DFT results

vapor-phase ligand metathesis of Zn(CH₃)₂ with Si₂H₆ giving ZnH(CH₃) and CH₃SiH₂SiH₃ by PW6B95-D3(BJ)//ωB97X-D3(BJ) (remark: not checked against measurements) → activation enthalpy at 298 K relative to the separated reactants on the singlet surface 130.9 kJ mol⁻¹
the gas-phase reaction TiEtCl3 → TiHCl3 + C2H4 by ωB97M-V//PBE0-D3(BJ) (remark: not checked against measurements; the saddle lies below the separated products) → one-step enthalpy of the transition state relative to the reactants at 298 K 138.6 kJ mol⁻¹, activation Gibbs energy ΔG‡ at 298 K and 1 bar for a single step 142 kJ mol⁻¹, activation Gibbs energy ΔG‡ at 500 K and 1 bar for a single step 143 kJ mol⁻¹, activation Gibbs energy ΔG‡ at 700 K and 1 bar for a single step 145 kJ mol⁻¹
gas-phase reaction Pt(MeCp)Me3 + SiH4 → Pt(MeCp)HMe2 + SiH3Me by r2SCAN-D4//PBE0-D3(BJ) (remark: not checked against measurements; oxidative addition wasn't searched) → single-step enthalpy barrier at 298 K from separated reactants 140.7 kJ mol⁻¹
the gas-phase reaction GaH2(OEt) → GaH2(OH) + C2H4 by ωB97M(2)//PBE0-D3(BJ) (remark: not checked against measurements) → one-step enthalpy of the transition state relative to the reactants at 298 K 262.6 kJ mol⁻¹